Calculated properties

## VMoN2 (P6_3/mmc), (0001) biaxial strain, ε = -1.6%
DFT-PBE results
perpendicular strain ε_⊥ along the (0001) normal: 0.664 %

## YGa2Al3N6 (P3m1), +1% biaxial strain in the (11-20) plane
DFT-PBEsol results
electron effective mass: 0.22 m_0

## cubic CsPbCl3 (Pm-3m), P = 2 GPa
PBE+D3(BJ) results
m_h* (harmonic average over directions): 0.155 m_0

## PbSi2CGe2 (Imm2), using the SnSi2CGe2 cell parameters
DFT (LDA) results
density of states within about 0.2 eV of the Fermi energy: 0.030 states/eV per atom

## HfNiSi (F-43m)
DFT (LDA) results
m_h* (harmonic average over directions): 0.735 m_0

## InGaN2 (R3m)
rev-vdW-DF2 results
V/N: 14.0 Å³/atom

## Li2SrGa2 (I4/mmm), +2% biaxial strain in the (001) plane
DFT-PBEsol results
density of states within about 0.2 eV of the Fermi energy: 0.315 states/eV per atom
strain energy: 2.901 meV per atom
mean in-plane normal stress in the tension-positive convention: 1.167 GPa

## Pd2GeSi2 (I4/mmm)
DFT-PBEsol results
theoretical E_gap: 0.00 eV

## TaNb3C4 (R-3m)
MACE-MPA-0 (machine-learned potential) results
ΔE_f: -0.57 eV per atom

## Ga2Al2PAs3 (Cm), -2% strain applied along the [100] axis
HSE06@PBE results
theoretical minimum vertical band gap: 1.643 eV

## Rb2CoGe2O6 (C222_1)
PBE+U results
ΔE_f: -2.02 eV per atom

## K4ZnP2 (C222_1), under biaxial strain of +4.5% in the (001) plane, other dimensions fixed
HSE06@PBE results
theoretical E_gap: 1.52 eV

## SrMnF4 (I4/mcm), using the CaMnF4 cell parameters
r²SCAN+rVV10 results
total magnetic moment per atom: 0.83 μB/atom

## MnPbSTe (R3m)
DFT-PBEsol results
remark: not the ground state
mass density: 5.436 g/cm^3
mean nearest-neighbor separation: 2.546 angstrom
unit cell dimension a: 4.573 angstrom
c: 21.34 angstrom
⟨d_NN⟩ (Mn site, 4-fold coordination): 2.642 angstrom

## Pb2Sn4SSe5 (Cm), -0.5% strain applied along the [001] axis
DFT (r2SCAN) results
strain energy: 0.098 meV per atom
uniaxial stress σ (positive in tension): -0.155 GPa

## Zr2Mn3Si4 (Cmce)
DFT-PBE results
V/N: 14.2 Å³/atom